the gas-phase protolysis NiCp(NO) + HI → NiI(NO) + CpH was studied in ωB97X-D3(BJ) (remark: spin-contaminated), where its length of the newly formed Ni–I bond in the first product equals 2.38 Å, its Mayer bond order of the new Ni-I bond in the first product equals 1.16 and its Hirshfeld partial charge on the Ni atom of the first product equals 0.19 e.
Within RPBE//r2SCAN+rVV10, the reaction O-AlBr2* + NH3 → O-AlBr(NH2)* + HBr (co-reactant's ligand exchange; following O-H* + AlBr3 → O-AlBr2* + HBr; the grafted Al is bonded to one O and one OH of the surface) on SiO₂(101) (α-cristobalite, 4.9 single silanols/nm²) (slab area 1.63 nm² per cell) (remark: not checked against measurements) is found to have an energy of the separated products relative to the separated reactants for the best site identified of 0.62 eV.
An added O atom (bonded to 1 H at 0.96 Å and 1 Si at 1.63 Å with an angle of 113°; 1.9 Å into the amorphous SiO2 from the interface) at a Si dangling bond (backed by two O and one Si) with added OH (charge 0; 1.6 Å into the amorphous SiO2 from the interface) in a stack of SiO₂ film on the Si(110) substrate was studied in PBEsol ΔSCF on HSE06 geometries (remark: atoms' shifts narrowly missed their lab check; one small model of the interface), where its O 1s BE shift (reference: mean peak position inside the amorphous SiO₂, defect absent) equals -0.61 eV, its initial-state (IS) core-level shift ΔE_IS of O 1s, with the mean binding energy inside the defect-free amorphous SiO₂ taken as zero equals -0.20 eV and its final-state term in ΔE_B(O 1s), taking the interior mean of the defect-free amorphous SiO₂ as zero equals -0.41 eV.
A Ga atom (neighbours O at 1.89, 1.92, 1.97 and 2.13 Å; H at 1.68 Å; nearest metal Ga at 3.02 Å; 1.68 Å from the defect) at an O vacancy with one H 3.6 Å away (charge -1; as H on metal; the missing O was bonded to 1 In and 2 Ga; the metals nearest to the vacant site are In at 1.5 Å, Ga at 1.7 Å, In at 2.5 Å, Ga at 3.0 Å and Ga at 3.3 Å) in non-crystalline In-Ga oxide of metal composition In:Ga = 1:2 was studied in r2SCAN ΔSCF (remark: not checked against measurements; a learned potential made the glass; metals trap two of the electrons, and in HSE06 such forms are almost never as stable as charge +1; without the cell's charged background, about 0.2 eV higher per unit of positive charge), where its gallium 2p core-level binding energy minus its mean value in the film without defects equals 0.06 eV.
Within LAK with a full core hole on r2SCAN geometries, an O atom (neighbours Ga at 1.84 Å (which has 4 O), Zn at 1.90 Å (3 O), Zn at 2.13 Å (4 O), In at 2.37 Å (6 O); 3.01 Å from the defect) at an O vacancy (charge +2; the missing O was bonded to 1 In, 1 Ga and 1 Zn; nearest metals Zn at 2.4 Å, In at 2.9 Å, Ga at 3.2 Å, Ga at 3.3 Å and Ga at 3.4 Å) in amorphous mixed oxide of indium, gallium and zinc in the atomic proportions 1:3:2 (smeared by 1 eV, energy axis anchored to the peak position measured for ZnO) (remark: not checked against measurements; a learned potential made the glass) is found to have a σ_peak (O K-edge absorption, 1st of 2 peaks) of 1.18 Mb and an O K-edge XAS peak cross-section (peak 2 of 2) of 0.39 Mb.
Within r²SCAN, beryllium grain-boundary diffusion along the CSL Σ5 (210)[001] symmetric tilt boundary in face-centred cubic rhodium (remark: this method missed its lab check) is found to have an activation energy for diffusion along [001] (including any defect formation energy) of 1.71 eV, an activation energy for diffusion along [1-20] (including any defect formation energy) of 2.32 eV, an activation energy in the easiest direction minus the bulk value of -1.30 eV and an E_a,gb(min) − E_a,bulk + ΔE_seg of -2.46 eV.
An In atom (bonded to 5 O; to 6 O without the defect; 3.87 Å from the defect) at interstitial H (charge -1; as H on metal; nearest metals In at 1.7 Å, Zn at 2.2 Å, Ga at 3.0 Å, In at 3.1 Å and In at 3.5 Å) in amorphous mixed oxide of indium, gallium and zinc in the atomic proportions 10:1:1 was studied in r²SCAN (remark: such values missed their lab check, which had only other elements; a learned potential made the glass; usually not the lowest form at this charge; includes a lasting rearrangement of the glass; the sign means little, as η is near 1), where its ¹¹⁵In C_Q equals -335 MHz and its η_Q equals 0.91.
Within r²SCAN, P on C's site at the C core of the Lomer edge dislocation in SiC (F-43m) (Burgers vector 1/2⟨110⟩, line along ⟨110⟩, glide plane (001), core structure: 5/7 ring, one defect per 12.3 Å of line) (remark: the crystal between the cell's cores is strongly sheared) is found to have a d_NN(P) at the dislocation core, q = +1 of 2.18 Å, a Löwdin charge on P at the dislocation core in charge state +1 of -0.10 e, a distance of the lowest-energy site from the dislocation core centre, charge state +1 of 2.7 Å and an excess Voronoi volume, in the undecorated dislocation core, of the lowest-energy site for defect charge +1 of 12.5 %.
Within r2SCAN+rVV10, the etch step *AlCl + HCl(g) → *AlCl-Cl + H (on 1 N), where Cl is shared with Al (HCl splitting its H-Cl bond; once the site has reacted with 1 HCl) on (10-10) face of AlN with no preadsorbed species (supercell cross-section 0.93 nm²) (remark: the molecule first splits at other atoms; the saddle covers only a later part of the step) is found to have a Δμ_⊥ per cell (initial surface → TS, outward positive) of 0.02 e Å.
Within HSE06 on r2SCAN geometries, an O atom (bonded to 2 In, 1 Ga and 1 Zn at 1.95 to 2.31 Å) in amorphous mixed oxide of indium, gallium and zinc in the atomic proportions 1:2:1 (quenched, defect-free, sample ID 5) (remark: such values missed their lab check; a learned potential made the glass) is found to have a ¹⁷O QCC (C_Q) of 2.19 MHz.
Within r2SCAN on HSE06 geometries, Y on Al's site next to Y on Al's site in α-Al2O3 (R-3c) (charge +1, spin 1/2, about C1 symmetry, nucleus: Al with 6 O at 1.80 to 2.01 Å, 1.97 Å from the atom with the most spin) is found to have a ²⁷Al nuclear quadrupole coupling constant (NQCC) of 3.99 MHz and a spin-up minus spin-down electron count in the atom's Voronoi cell of -0.007 electrons.
Interstitial copper at an a-type threading edge dislocation (TED) in GaN (gallium(III) nitride) (P6₃mc, hexagonal) (Burgers vector 1/3⟨11-20⟩, line along [0001], glide plane (1-100), core structure: 8 ring, one defect per 10.4 Å of line) was studied in HSE06 on r2SCAN geometries (remark: the same calculation in r2SCAN missed its lab check in Si; the clean core has a lower form, which was corrected for; the core shifts or is rebuilt, so it depends on the defects' spacing), where its defect–dislocation binding energy for q = +1, positive for attraction equals 4.28 eV.
bismuth interstitial in amorphous Ta₅₀N₃₂O₁₈ (inserted into the largest voids, then relaxed, average over sites) was studied in r²SCAN (remark: a learned potential made the glass), where its atoms-in-molecules (AIM) charge on Bi at the saddle of the easiest diffusion jump equals -0.27 e, its Bader atomic volume of Bi at the saddle point of the lowest-barrier jump equals 28.4 Å^3, its magnetic moment of Bi at the easiest hop's saddle equals 0 μ_B and its distance from Bi to its nearest atom at the easiest hop's saddle equals 2.59 Å.
K_Ga in monoclinic gallia (charge +2, spin 2, on the Ga site with 4 O at a mean 1.84 Å, about C1 symmetry, nucleus: O with 3 Ga at 2.00 to 2.04 Å and 1 K at 2.26 Å, 3.79 Å from the atom with the most spin) was studied in HSE06 (remark: a lower, rearranged state exists; the ground state is unsure), where its isotropic part of the ¹⁷O hyperfine tensor equals -10.9 MHz, its ¹⁷O dipolar hyperfine coupling T (A∥ = a_iso + 2T) equals -30.7 MHz, its C_Q(¹⁷O) equals -12.8 MHz, its quadrupolar asymmetry parameter η_Q equals 0.03, its spin-up minus spin-down electron count in the atom's Voronoi cell equals 0.784 electrons and its s contribution to the site's PAW-sphere spin magnetisation equals 0.011 electrons.
Within r2SCAN+rVV10//rev-vdW-DF2, the reaction Ru(cymene)(chd)* → Ru(cyclo[C(C(CH3)2)CHCHC(CH3)CHCH])(chd)* + H* on Ru(0001) precovered with 5.0 O per nm² (1.59 nm² cell, chd: 1,3-cyclohexadiene, cymene: p-cymene) (remark: the same calculation in rev-vdW-DF2 missed its lab check on clean surfaces' barriers; any barrier to entering the layer is left out) is found to have a transition-state energy relative to the gas-phase reactant of -1.45 eV.
solid Ti(C4H10Se)2Cl4 (C4H10Se has SMILES CC[Se]CC) (crystalline molecular solid, P21/c symmetry, primitive-cell Z = 4) was studied in rev-vdW-DF2 (remark: this method missed its lab check on differences between like compounds; melting and decomposition are ignored; this method overstates metal-organics' vapor pressures, on average over tenfold; this functional's sublimation energies depend on the pseudopotentials), where its base-10 logarithm of the vapor pressure in Pa at 25 °C equals -5.9, its base-10 logarithm of the vapor pressure in Pa at 125 °C equals 0.0, its base-10 logarithm of the vapor pressure in Pa at 175 °C equals 1.9, its base-10 logarithm of the vapor pressure in Pa at 225 °C equals 3.4 and its temperature giving 1 Torr saturation vapor pressure over the solid equals 456 K.
Within ωB97M-V/SMD//B3LYP-D4, the aqueous cleavage of the Si-N bond of Si(NH2)3-N(SiH3)2 (a cluster model of silicon nitride) by H2O2 (keeping its O-O bond) (3 further explicit waters, etchant at 1 mol/L, associative path) (remark: this method missed its lab check; probably overstates the barrier, as another protonated group would leave first; rough, as its top isn't a saddle; ωB97M-V's Si-N barriers are far below those from measured etch rates) is found to have an effective activation Gibbs energy at 25 °C (maximum rise above the lowest preceding minimum, reactants and off-path minima included) of 79.0 kJ mol⁻¹, a log10 of the reaction rate per bond in 1/s from the Eyring equation at 25 °C with 1 M etchant of -1.1 and a log10 of the dilute-limit bimolecular TST rate constant per bond in M⁻¹ s⁻¹ at 25 °C of 2.6.
An O atom (bonded to 2 In and 2 Ga; 3.82 Å from the defect) at interstitial H (charge +1; as a hydroxyl; nearest metals In at 2.5 Å, In at 2.7 Å, Ga at 2.7 Å, In at 2.7 Å and In at 2.9 Å) in non-crystalline In-Ga oxide of metal composition In:Ga = 2:1 was studied in r²SCAN (remark: not checked against measurements; a learned potential made the glass; without the cell's charged background, about 0.2 eV higher per unit of positive charge; with the core hole its sign may differ), where its initial-state ΔBE(O 1s) vs. the O mean in the defect-free film equals 0.42 eV and its initial-state O 1s core-level binding energy shift relative to the same atom in the defect-free structure equals 0.20 eV.
A Zn atom (bonded to 4 O; 3.93 Å from the defect) at an O vacancy holding two H (charge 0; as two H on metals; the missing O was bonded to 1 Ga and 3 Zn; nearest metals Zn at 1.9 Å, Zn at 2.0 Å, Zn at 2.5 Å, Ga at 3.2 Å and Zn at 3.3 Å) in amorphous In-Ga-Zn oxide (In:Ga:Zn = 2:1:3) was studied in HSE06 on r2SCAN geometries (remark: such values missed their lab check; a learned potential made the glass), where its QCC C_Q for Zn-67 equals 31.4 MHz.
Within HSE06, a nearest-neighbor S_N–Hᵢ pair in cubic boron nitride (charge +1, spin 1/2, about Cs symmetry, nucleus: N with 4 B at 1.52 to 1.58 Å, 3.92 Å from the atom with the most spin) (remark: this charge is never the stable one) is found to have an a_iso(¹⁴N) of 8.27 MHz, a ¹⁴N anisotropic hyperfine constant b (A∥ = a + 2b) of 0.68 MHz, an e²Qq/h (¹⁴N) of -0.54 MHz, a quadrupolar asymmetry parameter η_Q of 0.89, a spin-up minus spin-down electron count in the atom's Voronoi cell of 0.013 electrons and a s contribution to the site's PAW-sphere spin magnetisation of 0.003 electrons.
Within r2SCAN ΔSCF on r2SCAN+rVV10 geometries, a C atom (bonded to O and Ni, and to Si of the surface) of intact adsorbed Ni(CO)4 on clean NiSi(010) (Pnma setting, b the shortest axis) (θ = 0.89 nm⁻²) (remark: not checked against measurements; the thin slab distorts; the surface is metastable, as it has a lower form; partly dissociated, with a bond stretched by over 18%; at best metastable, as a reacted form is lower) is found to have a C 1s BE shift (adsorbate-free surface WF added, ref. C bound to O and Ni in Ni(CO)₄ gas) of -3.69 eV, an initial-state part of the C 1s shift (relative to C bonded to O and Ni in gaseous Ni(CO)4, after adding the adsorbate-free surface's work function) of 0.21 eV and a final-state (screening) part of the C 1s shift (relative to C bonded to O and Ni in gaseous Ni(CO)4, after adding the adsorbate-free surface's work function) of -3.90 eV.
An In atom (with a share of the trapped electrons; neighbours O at 2.14, 2.23, 2.23 and 2.54 Å; nearest metal Ga at 2.80 Å; 1.75 Å from the defect) at an O vacancy with one H 2.1 Å away (charge -1; as H on metal; the missing O was bonded to 2 In and 1 Ga; the metals nearest to the vacant site are Ga at 1.5 Å, In at 1.7 Å, In at 2.3 Å, Ga at 3.8 Å and In at 3.9 Å) in amorphous mixed oxide of indium, gallium and zinc in the atomic proportions 2:1:1 was studied in HSE06 on r2SCAN geometries (remark: such values missed their lab check, which had only other elements; a learned potential made the glass; metals trap two of the electrons, and in HSE06 such forms are almost never as stable as charge +1), where its ¹¹⁵In C_Q equals -391 MHz and its η_Q equals 0.30.
Within HSE06 on r2SCAN geometries, an O atom (bonded to 1 In, 1 Ga and 1 Zn; to 1 In, 2 Ga and 1 Zn without the defect; 2.69 Å from the defect) at interstitial H (charge +1; as a hydroxyl; nearest metals Ga at 2.5 Å, In at 2.6 Å, In at 2.7 Å, In at 2.8 Å and In at 2.8 Å) in amorphous In-Ga-Zn oxide (In:Ga:Zn = 3:2:1) (remark: such values missed their lab check; a learned potential made the glass; the sign means little, as η is near 1) is found to have a ¹⁷O QCC (C_Q) of -3.70 MHz.
Within ωB97M-V/SMD//B3LYP-D4, the intermediate in the aqueous oxidation of the Si-Si bond of SiH(SiH₃)₂-SiH₃ (a cluster model of silicon) by HO₂⁻ (4 further explicit waters, etchant at 1 mol/L, multistep oxidation; at this point: with the bond whole) is found to have a Wiberg bond order between the central Si and the leaving Si of 0.94, a q_IAO(central Si) of -0.02 e and an IAO charge on the leaving Si of 0.55 e.
An O atom (bonded to 2 Ga and 1 Zn; 2.98 Å from the defect) at an O vacancy (charge +2; the missing O was bonded to 2 Ga and 1 Zn; nearest metals Zn at 2.4 Å, Ga at 2.5 Å, Ga at 2.8 Å, Ga at 2.9 Å and Zn at 3.3 Å) in non-crystalline Ga-Zn oxide of metal composition Ga:Zn = 2:1 was studied in LAK on r2SCAN geometries (remark: such values missed their lab check; a learned potential made the glass), where its ¹⁷O QCC (C_Q) equals 4.06 MHz.
an individual Ne atom on a suspended, defect-free hexagonal bilayer SiO₂ membrane (at the maximum of the minimum-energy path through the sheet) was studied in r2SCAN+rVV10, where its pore dilation, mean in-plane movement of the nearest O atoms away from the guest equals 0.02 Å and its pore dilation, mean in-plane movement of the nearest Si atoms away from the guest equals 0.01 Å.
Within HSEsol, Li on Be's site next to Li on Be's site in wurtzite BeO (P63mc) (in its lowest form at each charge) (remark: not checked against measurements) is found to have a minimum principal component of the elastic dipole tensor, charge state +1, Fermi level at the valence band maximum (positive for expansion) of 4.2 eV, an intermediate principal value of the elastic dipole tensor (positive = expansive) for charge state +1, Fermi level at the VBM of 20.7 eV and a maximum eigenvalue of the elastic dipole tensor P_ij for q = +1 and E_F = E_VBM (positive = expansive) of 25.6 eV.
Within HSE06, a nearest-neighbor V_O–V_Si pair in Si₂N₂O (disilicon dinitride oxide) (Cmc2₁, orthorhombic) (global-minimum configuration found for each charge state) (remark: the supercell may bias an open shell's anisotropy; not checked against measurements) is found to have a variation in defect formation energy with Fermi level at the top of the valence band, charge state -1, isotropic volume change of -1.5% of 75 meV, a variation in defect formation energy with Fermi level at the top of the valence band, charge state -1, isotropic volume change of +1.5% of -100 meV, a change in defect formation energy at -2% biaxial strain in the (001) plane for charge state -1, with the Fermi level at the VBM of 131 meV, a change in defect formation energy at +2% biaxial strain in the (001) plane for charge state -1, with the Fermi level at the VBM of -385 meV, a formation energy relative to the unstrained crystal at -1% strain under [100] uniaxial stress, charge -1, Fermi energy at the valence band edge of -15 meV and a formation energy relative to the unstrained crystal at +1% strain under [100] uniaxial stress, charge -1, Fermi energy at the valence band edge of -17 meV.
InAlP2 (P-4m2) with Te on 1.56% of the P sites (3.4×10²⁰ cm⁻³) (ordered alloy, periodic array of neutral dopants, at the undoped r2SCAN lattice, no spin-orbit coupling) was studied in TASK on r2SCAN geometries (remark: the same calculation in HSE06 missed its lab check; the band edge that is followed isn't the host's outermost in this method), where its calculated doped-minus-undoped band gap difference using the host-like band edges equals -0.035 eV.
Interstitial Cu in zinc-blende SiGe (F-43m) (an ordered alloy, net spin 0 μB at charge +1 and 1 μB at charge 0) was studied in r²SCAN (remark: such barriers missed their lab check, and real ones can be far lower), where its classical thermal barrier for electron capture from the 1D configuration-coordinate model, starting charge state +1 equals 1.86 eV, its Marcus electron-capture barrier, q = +1 equals 0.58 eV and its classical hole capture barrier at charge 0 from the configuration coordinate diagram equals 2.35 eV.
Within ωB97X-D3(BJ), gaseous WCl3I3 is found to have a molecular dipole moment of 0.38 D.
Within r²SCAN, an added N atom (bonded to 1 Ta at 1.85 Å and 2 Hf at 2.14 to 2.19 Å; 2.1 Å into the amorphous HfO2 from the electrode's outer plane) at N on O's site (2.1 Å into the amorphous HfO2 from the electrode's outer plane) in a stack of TaN(001)/amorphous HfO₂/TaN(001) with an excess of 4.8 O atoms nm⁻² (remark: one small model of the interface; the stack has a lower, rebuilt form; includes a wider rearrangement of the stack) is found to have a topological (Bader) charge of N in the ground state of -1.57 e and a screening charge (electrons gained) on the core-hole atom in bands within roughly 1 eV of E_F of 0.00.